DFT results

Compound	Symmetry	Method	Theoretical bandgap [eV]
Hg$_{4}$Zn$_{4}$Se$_{7}$Te	P3m1	LDA	0.0